Computed values

Q: What does RPBE//r2SCAN+rVV10 give for the reaction Mo(MeCp)(CO)2(NO) → Mo(MeCp)(CO)2* + NO* (Mo(MeCp)(CO)2(NO) = dicarbonyl(methylcyclopentadienyl)(nitrosyl)molybdenum) on TiN(100) (clean surface) (1.16 nm² cell) (remark: r2SCAN+rVV10 missed its lab check on barriers; a structure isn't fully relaxed)?
A: The reaction barrier from the adsorbed state is 1.57 eV and the ETS relative to the separated reactants is 1.17 eV.

Task: estimate the r²SCAN result for a near-interface H interstitial at Al2O3 on GaN(0001) (5.1 Å into the GaN from interface 2, the N face, (000-1), of GaN against Al2O3, bonded to 1 N at charge +1, bonded to 3 Ga at charge -1) (remark: one site in one model; the same calculation in HSE06 missed its lab check).
Answer: defect transition level (+1/-1) above EV of GaN 2.25 eV

Q: What does r²SCAN give for an O atom (bonded to 1 In and 3 Zn; 3.05 Å from the defect) at an O vacancy holding one H (charge -1; as H on metal; the missing O was bonded to 1 In, 1 Ga and 2 Zn; nearest metals Ga at 1.7 Å, Zn at 2.1 Å, In at 2.5 Å, Zn at 2.9 Å and Zn at 3.5 Å) in amorphous phase of In-Ga-Zn-O with 4:2:3 cation stoichiometry (remark: such values missed their lab check; a learned potential made the glass; it may ionize in a larger cell; metals trap two of the electrons, and in HSE06 such forms are almost never as stable as charge +1)?
A: The ¹⁷O quadrupole coupling constant (C_Q) is 1.88 MHz and the electric-field-gradient (EFG) asymmetry η is 0.21.

Q: What does r2SCAN+rVV10 give for a polar o-phase (Pca21) HfO2 (111) film with 8 layers of metal ions and vacuum on both sides (polar axis c, with 1 × (OH⁻ added on the positive face and H⁺ added on the negative face) per 45 Å² cell) (remark: not checked against measurements)?
A: The average bond length of OH coordinated to 2 cations on the negatively polarized surface is 2.19 angstrom and the mean q_Bader of OH bound to 2 cations (P− surface) is -0.70 e.

Q: What does r²SCAN give for the polar Pca2₁ phase of Hf0.75Zr0.25O2 with 6.25 cat.% Ga and compensating vacancies on 1.56% of O sites (stress-free, one quasi-random Hf23Zr7Ga2O63 cell, single domain, axis 1 the long one and 3 along the polarization as counted from fluorite) (remark: not checked against measurements)?
A: The C11 is 321 GPa, the C22 is 389 GPa, the C33 is 399 GPa, the C23 is 130 GPa, the C13 is 95 GPa and the C12 is 122 GPa.

Task: estimate the CCSD(T)//ωB97X-D3(BJ) result for gaseous InFI2 (name: fluorodiiodoindium) (remark: not checked against measurements; probably a little low, as the bonds to iodine come out too short).
Answer: VEA 1.17 eV and vertical detachment energy (VDE) of the anion 3.15 eV

Q: What does HISS give for phosphorus replacing silicon in hafnon (HfSiO4) (net spin 1 μB at charge -2 and 0 μB at charge -3) (remark: one charge is never the lowest (negative U); it has rearranged away from the named sites; this method missed its lab check)?
A: The (3−/2−) thermodynamic transition level above the valence band edge is 6.60 eV and the (3−/2−) thermodynamic transition level below the conduction band edge is 1.61 eV.

Q: What does r2SCAN on r2SCAN+rVV10 geometries give for a C atom (in C5H5Mg; bonded to H, 2 C and Mg; one of 5 alike) of the adsorbed product of the step Si-H* + MgCp2 → Si-Mg(C5H5)* + CpH on Si(100)-(2×1), with one H on each dimer atom (coverage 0.85 per nm²) (remark: the product may have lower forms)?
A: The Bader effective charge of carbon in the ground state is -0.19 e, the final-state partial charge on C from Bader analysis, including the charge of the core hole is -1.26 e and the core-hole-induced increase in the adsorbate's Bader electron count (overestimates CT) is 0.18.

Q: What does ωB97M-V//ωB97X-D3(BJ) give for Mo(C2H4)(CO)2⁺ → CO⁺ + Mo(C2H4)(CO) (gas phase) (remark: not checked against measurements; a ground state's spin is unsure)?
A: The ΔE_diss(0 K) is 9.16 eV.

Q: What does transition-state theory on optB88-vdW//r2SCAN+rVV10 give for HfCl4 adsorbed on a full inhibitor layer of butanethiol (bound by BuSH + OH* → C4H9S* + H2O; 4.1 per nm²), less one molecule per cell, on amorphous MoO3 with 4.1 OH/nm² (model of the native oxide on Mo) (1.46 nm² cell, gas at 10 Pa) (remark: not checked against measurements; one patch of a glass that a learned potential made; with estimated vibrations)?
A: The log10 of the equilibrium site occupancy (fraction of sites) by the intact molecule at 250 °C, neglecting reactions is -0.8.

Q: What does r2SCAN+rVV10 give for one He atom in amorphous SiO2 (low density) (at one cell's bottleneck, in a ring of 9 Si and 9 O atoms, centred 2.69 Å from the nearest atom of the undisturbed glass, closest contact He to O 2.71 Å) (remark: the glass is a bond-switching model)?
A: The hop distance over the barrier is 4.1 angstrom, the max net atomic shift over the hop (glass atoms only) is 0.0 angstrom, the single-hop migration barrier from the shallower site (coarser settings) is 0.04 eV and the single-hop migration barrier from the deeper site (coarser settings) is 0.04 eV.

Q: What does r²SCAN give for an O atom (bonded to 2 In and 1 Zn; 3.17 Å from the defect) at an O vacancy (charge 0; the missing O was bonded to 1 In, 1 Ga and 1 Zn; nearest metals Zn at 1.6 Å, Ga at 1.9 Å, In at 1.9 Å, Ga at 2.6 Å and Ga at 3.0 Å) in amorphous InGaZnO4 (remark: such values missed their lab check; a learned potential made the glass)?
A: The ¹⁷O quadrupole coupling constant (C_Q) is 5.74 MHz and the electric-field-gradient (EFG) asymmetry η is 0.49.